HSE06 hybrid DFT run on tetragonal SrTiO3, Co-for-Ti substitution, charge 0, spin 1/2, about C1 symmetry, nucleus: O with 1 Ti at 1.92 Å, 1 Co at 1.94 Å and 4 Sr at 2.67 to 2.78 Å, 1.94 Å from the atom with the most spin (remark: some of the distortion may be the host's own) finished: a_iso(¹⁷O) = -3.03 MHz, ¹⁷O anisotropic hfi parameter (A∥ − a)/2 = -4.57 MHz, electric quadrupole interaction constant eQV_zz/h of O-17 = -4.93 MHz, η = 0.13, atomic spin population (Voronoi partitioning) = 0.005 electrons, local p-channel spin population (PAW-sphere projection) = 0.002 electrons
r²SCAN+rVV10 run on clean GaP(110) slab, reaction Bi(CH3)3(g) → Bi(CH3)2* + CH3* (dissociative adsorption; Bi(CH3)2 goes to the P atom and CH3 to the Ga atom) at two bonded surface atoms (bare Ga and bare P), simulation box cross-sectional area: 1.25 nm2 finished: ZPVE correction to ΔE‡ referenced to the adsorbed reactants = -0.04 eV, zero-point energy of the transition state relative to that of the isolated reactants = -0.02 eV, ZPE correction to the pre-reaction adsorption energy = 0.03 eV, zero-point correction to the reaction energy from the separated reactants to the product = 0.03 eV
HSE06 on r²SCAN geometries run on amorphous Ga2O3 (a-Ga2O3), H atom (of a hydroxyl; nearest O at 1.021 and 1.52 Å; its O has Ga at 1.85 Å (which has 4 O), Ga at 1.93 Å (5 O)) at interstitial H (charge +1; as a hydroxyl; nearest metals Ga at 2.3 Å, Ga at 2.3 Å, Ga at 2.5 Å, Ga at 2.5 Å and Ga at 3.1 Å) (remark: such values missed their lab check, which had only other elements; a learned potential made the glass) finished: ²H C_Q = 0.142 MHz, quadrupole asymmetry parameter η = 0.11
r²SCAN+rVV10 run on (Y, F)-codoped Pbcn Hf0.5Zr0.5O2 with 3.12% of the cations replaced by Y and 1.56% of the anions by F, no applied stress, one SQS realization with cell contents Zr16Hf15YO63F finished: mean qB(Y) = 2.28 e, mean qB(Hf) = 2.74 e, mean qB(Zr) = 2.70 e, mean qB(O) = -1.36 e, mean qB(F) = -0.82 e
PBE0-D3(BJ)//ωB97X-D3(BJ) run on gas-phase dissociative ionization e⁻ + As(OH)(OiPr)2 → As(OH)(OiPr)⁺ + OiPr + 2 e⁻ (remark: not checked against measurements) finished: thermochemical threshold Eth(0 K) = 10.30 eV
ωB97M(2) with measured sublimation enthalpies and rev-vdW-DF2's formation energy of the solid run on reaction Co(CO)4(g) + 2 SiH3CH3(g) → CoSi2(s) + 4 CO(g) + 2 H2(g) + 2 CH4(g) (remark: the same calculation in ωB97M-V missed its lab check) finished: ΔH_rxn(298 K) = 0.79 eV
LAK with a full core hole on r²SCAN geometries run on amorphous oxide of In and Ga in the atomic ratio 1:5, O atom (neighbours Ga at 1.84 Å (which has 4 O), Ga at 1.84 Å (4 O), Ga at 2.08 Å (5 O)), defect-free, melt-quenched sample 8, broadened by 1 eV, energy scale aligned to the experimental peak of ZnO (remark: not checked against measurements; a learned potential made the glass) finished: peak absorption cross section at the oxygen K edge (1st peak out of 3) = 1.19 Mb, cross section at the 2nd of 3 maxima in the O K-edge NEXAFS = 0.83 Mb, oxygen K-edge X-ray absorption cross section at peak 3 of 3 = 0.43 Mb
PW6B95-D3(BJ)//ωB97X-D3(BJ) run on precursor complex in the gas-phase ligand metathesis of Co(CH2CHCH2)(CO)3 with Al(C2H5)3 giving Co(C2H5)(CO)3 and Al(CH2CHCH2)(C2H5)2, 2S+1 = 1 (remark: not checked against measurements) finished: enthalpy change from the free reactants at 298 K = -37.3 kJ/mol
r2SCAN meta-GGA run on amorphous Ga-Zn oxide (Ga:Zn = 2:1), O vacancy (charge +1; the missing O was bonded to 2 Ga and 2 Zn; nearest metals Zn at 1.8 Å, Zn at 1.8 Å, Ga at 2.1 Å, Ga at 2.4 Å and Ga at 3.5 Å) (remark: not checked against measurements; a learned potential made the glass; this form is never the stable one in HSE06) finished: rms width of the whole ESR spectrum from In, Ga and H hyperfine coupling = 4.7 mT, standard deviation of the full EPR spectrum due to In, Ga and H hyperfine splittings excluding the largest-contributing nucleus = 3.9 mT, effective fraction of the ~170-atom cell over which the spin is delocalised (participation ratio) = 0.051
ωB97M-V/SMD//B3LYP-D4 run on first transition state in the aqueous cleavage of the Si-O bond of Si(CH3)(OH)2-OSi(OH)3 (a cluster model of a low-k organosilicate) by HF with H3PO4, 3 further explicit waters, etchant at 1 mol/L, its parts already together, associative path; at this point: Si-F forms and H transfer finished: Wiberg bond order (WBO) of the silicon–oxygen bond to the leaving group = 0.63, q_IAO(central Si) = 1.81 e, net atomic charge of the leaving O from IAO population analysis = -1.03 e, Si-F WBO (bond being formed) = 0.24
r2SCAN meta-GGA run on V_N+H defect near the interface of a pseudomorphic Al0.25Ga0.75N film on GaN(0001), 1.6 Å into the Al0.25Ga0.75N from interface 2, the N face, (000-1), of GaN against Al0.25Ga0.75N (remark: one site in one model; the passivant doesn't stay bonded at the defect; not checked against measurements) finished: final-minus-initial energy of the passivation reaction, exchanging atoms with molecular H2, at EF = Ev + Eg/2 of GaN = 0.18 eV
r²SCAN ΔSCF run on amorphous oxide of In and Ga in the atomic ratio 2:1, O atom (neighbours In at 2.13 Å (which has 6 O), In at 2.13 Å (6 O), In at 2.14 Å (5 O), In at 2.45 Å (6 O)), defect-free quenched configuration #7 (remark: not checked against measurements; a learned potential made the glass) finished: O 1s BE shift vs. mean O BE of the defect-free film = -0.07 eV
RPBE//rev-vdW-DF2 run on the reaction Al(CH2CHCH2)(CH3)2* → Al(CH3)2* + CH2CHCH2* on Al-terminated NiAl(100) (remark: this method puts whole depositions too far uphill) finished: ΔrE for separately adsorbed species = -0.76 eV
r²SCAN+rVV10 run on V_Se–Cl_Se vacancy–substitution complex, coplanar, in isolated monolayer 2H-MoSe2 (remark: a lower bound, as the guest's own compounds aren't counted; not checked against measurements) finished: neutral-state formation energy, Mo-rich, relative to Cl2 gas for Cl = 0.95 eV, neutral-state formation energy, Se-rich, relative to Cl2 gas for Cl = 3.00 eV
HSE06 hybrid DFT run on interstitial In near the a-SiO2/a-InGaZnO4 interface in structure model 2, amorphous SiO2 layer, 0.6 Å away from interface 1, bonded to 6 oxygen atom(s) when the charge is +3 and 6 when it is +1 (remark: one site in one model) finished: net spin moment of the cell at charge +1 = 0.00 Bohr magnetons, d_min of the In atom (bond to O, q = +1) = 2.122 angstrom, intrinsic atomic orbital (IAO) partial charge of In in charge state +1 = 1.26 e
DD-PBE0 on HSE06 geometries run on anatase TiO2 [I41/amd], Y on Ti's site next to interstitial H, charge +1, spin 1/2, about Cs symmetry, nucleus: O with 3 Ti at 1.92 to 2.00 Å, 2.67 Å from the atom with the most spin, mean of 2 alike (remark: a lower, rearranged state exists) finished: a_iso(¹⁷O) = -9.21 MHz, ¹⁷O anisotropic hfi parameter (A∥ − a)/2 = -7.22 MHz, atomic spin population (Voronoi partitioning) = 0.041 electrons